First-principles data

* KCNS, (010) film, about 13 Å thick, with O for the outermost S: HSE06@PBE calculated E_g (direct) 5.327 eV
* monoclinic Co7Fe6Mn (P2/m): DFT-r2SCAN (remark: doubtful: it includes the strain energy of another functional's geometry) formation energy per atom -0.10 eV atom⁻¹
* tetragonal Co9Se8 (I4/mmm), point defect Va_{Co}[0] (7-fold site), 34-atom supercell, Se-rich conditions: DFT-PBEsol defect formation energy -0.01 eV
* cubic Lu2Ge2O7, point defect Ga_{Ge}, 1-in-8 replacement: rev-vdW-DF2 (remark: doubtful: it includes the strain energy of another functional's geometry) energy of substitution 1.45 eV
* rhombohedral InZn2Sr (11-20) (R3m), thickness t = 8.8 Å: PET-OMat-S (machine-learned potential) surface formation energy 0.57 J m-2
* tetragonal MoSc2O6 (P4_2/mnm): HISS calculated E_g (direct) 3.749 eV, hole effective mass m_h* harmonically averaged over directions 1.967 m0
* skutterudite Pt4BaGe12, point defect Ag_{Pt}, 1-in-8 replacement: r2SCAN+D3(BJ)+SOC energy of substitution 1.88 eV
* orthorhombic La8Sb2Se5S (Fmmm), closely spaced impurity pair: DFT (LDA) DOS within ~0.4 eV of E_F 0.496 states/eV per atom
* monoclinic TaSe4 (C2/c), point defect Ar_{i}[0], 30-atom supercell, Se-rich conditions: DFT-r2SCAN defect formation energy 1.98 eV
* Sr2Sb2Te, (101) film, about 12 Å thick (on the ordered crystal's own axes), with Bi for the outermost Sb: vdW-DF3-opt1 (remark: doubtful: the gap is so narrow that the bands may be crossed or inverted) calculated E_g (direct) 0.128 eV
* hexagonal Ir2Ru3 (P-6m2), point defect Au_{Ir} (site 1 of 2), dopant: Au, 6.25%: vdW-DF DOS within ~0.4 eV of E_F 0.942 states/eV per atom
* monoclinic Zr2Sc2O7 (110) (C2/m), thickness t = 10.6 Å: DFT-HSE06 (remark: doubtful: the cells may differ in a second way, such as a distortion that only some of them made, so their differences needn't come from the stated change) calculated E_gap 5.56 eV
* orthorhombic ZnGeN2 (Pna2_1), vanadium atom occupying a Ge lattice site, 1-in-8 replacement: DFT-r2SCAN lattice constant a 5.470 Å, cell length b 6.415 Å, c-axis lattice parameter 5.191 Å, average distance from the dopant site to its 4 nearest neighbors 1.882 Å, volume change per atom 0.339 %
* tetragonal Al5GaFe4 (P4/mmm): SevenNet-0 (machine-learned potential) (remark: doubtful: it relaxed to a cell whose proportions differ from the given one's by over 8%) formation energy per atom -0.33 eV atom⁻¹
* rhombohedral NbZr3N4 (11-20) (R-3m), thickness t = 4.8 Å: DFT-HSE06 DOS within ~0.2 eV of E_F 0.538 states/eV per atom
* In5N2AsSb2 (Cm): PET-MAD-S 1.6 (machine-learned potential) bulk modulus B_0 67 GPa
* Sn2Ge3SiN8 (Imm2), neutral Si-on-Ge antisite (4-fold site), 28-atom cell: DFT-HSE06 calculated largest spacing between adjacent energy levels near the Fermi level 2.242 eV, calculated energy gap between occupied and unoccupied states 2.242 eV
* orthorhombic Al2Mn (010) (Fddd), thickness t = 9.8 Å: DFT-r2SCAN (remark: doubtful) electron work function 4.65 eV
* Cd2Zn4STe2Se3 (Cm): PET-OMat-S (machine-learned potential) volume 27.0 Å^3/atom
* Pb4Sn3S6Se (Cm): DFT-HSE06 calculated largest spacing between adjacent energy levels near the Fermi level 0.511 eV, calculated energy gap between occupied and unoccupied states 0.511 eV
* orthorhombic La3B2N4 (100) (Immm), thickness t = 3.6 Å: DFT-PBEsol DOS within ~0.2 eV of E_F 0.508 states/eV per atom
* trigonal Sn4S3Se5 (P3m1), point defect P_{Se} (site 2 of 5), 1-in-15 replacement: rev-vdW-DF2 (remark: doubtful) energy of substitution 1.74 eV
* rhombohedral Hf2BTe (R-3m), point defect Te_{B}[0], 28-atom cell, chemical potentials of the pure elements: r2SCAN+SOC (remark: doubtful: it includes the strain energy of another functional's geometry) defect formation energy 1.08 eV
* cubic BiPdCa (110) (F-43m), thickness t = 11.8 Å: optB88-vdW electron work function 3.56 eV
* monoclinic Zn3AsCl3 (Pm), point defect Va_{Zn}[0] (site 2 of 3), supercell of 28 atoms: vdW-DF-cx calculated largest spacing between adjacent energy levels near the Fermi level 1.151 eV, calculated energy gap between occupied and unoccupied states 1.151 eV
* ZnCo2O4 (Fd-3m), neutral Zn vacancy, 28-atom cell: WC M_tot per cell 2 μB, largest local spin magnetic moment μ_spin 0.241 μB
* C11b Cr2Al (I4/mmm), Be substituting for Al, 11.1% Be: DFT (LDA) DOS within ~0.4 eV of E_F 0.756 states/eV per atom
* Nb2CN (P3m1), (11-20) surface, 7.7 Å film: DFT-r2SCAN DOS within ~0.2 eV of E_F 0.448 states/eV per atom
* Zr4SiC2 (Cmcm), P substituting for C, 1 in 8: r2SCAN+SOC DOS within ~0.4 eV of E_F 0.442 states/eV per atom
* tetragonal Pd4MnTi3 (P4/mmm): DFT-PBEsol frequency of the lowest Γ-point optical mode (negative values denote imaginary frequencies) 63.54 cm⁻¹
* monoclinic In6Cu4IrCo (C2/m): DFT-PBEsol volume 16.0 Å^3/atom
* TiPtNiZn (I-4m2), (100) surface, 5.7 Å film: WC DOS within ~0.2 eV of E_F 0.890 states/eV per atom